DFT results

LDA gives trigonal TlCaSbBr6 (P312) an electron band mass of 1.15 m_e.
GGA-PBEsol predicts that rhombohedral Al4CdAs4Te (R3m) (remark: doubtful) has an electron band mass of 0.34 m_e.
GGA-PBEsol gives Sr2Se3S3 (P1) (remark: doubtful) an electron band mass of 0.42 m_e.
LDA predicts that AlBP2 (P-4m2) has an electron band mass of 0.43 m_e.
WC predicts that rhombohedral KHBr2 (R-3m) has an electron band mass of 0.44 m_e.
HSE predicts that orthorhombic BiCdSrK2Sb (I2_12_12_1) has an electron band mass of 0.10 m_e.
r²SCAN gives rhombohedral InYAgNaI6 (R3) (remark: doubtful) an electron band mass of 1.18 m_e.
BLYP predicts that tetragonal MgCs2I4 (I4/mmm) has an electron band mass of 0.44 m_e.
r²SCAN gives tetragonal HgCd2ZnS4 (P-42m) an electron band mass of 0.13 m_e.
SCAN+rVV10 predicts that Al2Ti4O11 (P-1) (remark: doubtful) has an electron band mass of 2.77 m_e.
r²SCAN predicts that monoclinic Pb3Sr2BaSe4S2 (C2) has an electron band mass of 0.27 m_e.
HSE predicts that trigonal ZrSi4C5 (P3m1) has an electron band mass of 0.73 m_e.
r²SCAN gives rhombohedral WNa3O3F3 (R3) an electron band mass of 2.65 m_e.
GAM predicts that trigonal ZrAs2O6F2 (P-3m1) has an electron band mass of 0.65 m_e.
GLLB-SC gives tetragonal SrSe3 (P-42_1m) an electron band mass of 0.67 m_e.
LAK predicts that rhombohedral TaLi3S3Te (R3m) (remark: doubtful) has an electron band mass of 1.74 m_e.
GGA-PBEsol gives monoclinic SnMgPAs (Cc) an electron band mass of 0.09 m_e.
GGA-PBEsol predicts that rhombohedral Cd3SrC4N8 (R-3m) has an electron band mass of 0.61 m_e.
LDA gives orthorhombic MoW3Se4Te4 (Pmm2) (remark: doubtful) an electron band mass of 0.69 m_e.
rev-vdW-DF2 predicts that triclinic TlTeS (P1) has an electron band mass of 0.21 m_e.
r²SCAN predicts that monoclinic BaCaMg4Sb2Bi2 (Cm) (remark: doubtful) has an electron band mass of 0.33 m_e.
r²SCAN predicts that monoclinic IrCuS2 (P2_1/m) (remark: doubtful) has an electron band mass of 0.37 m_e.
r²SCAN gives monoclinic Pb2SrTl2Se4 (C2/m) an electron band mass of 0.39 m_e.
LDA predicts that monoclinic Si2Te3S (C2) has an electron band mass of 0.65 m_e.
r²SCAN predicts that monoclinic AlGaB2P4 (Pm) (remark: doubtful) has an electron band mass of 0.33 m_e.
OFR2 predicts that orthorhombic GaY4N5 (Immm) has an electron band mass of 0.28 m_e.
HLE17 predicts that RbSbTe2 (R-3m) has an electron band mass of 0.20 m_e.
r²SCAN predicts that orthorhombic AlSc6N7 (Immm) (remark: doubtful) has an electron band mass of 0.27 m_e.
r2SCAN+D3(BJ)-ATM predicts that monoclinic Al2Li2S3Se (C2) has an electron band mass of 0.42 m_e.
HLE17 predicts that trigonal MgGeSe2 (P-3m1) has an electron band mass of 0.20 m_e.
BEEF-vdW gives monoclinic Zn2CdMgS4 (Cm) an electron band mass of 0.19 m_e.
WC predicts that BaPdO3 (P63mc) has an electron band mass of 1.37 m_e.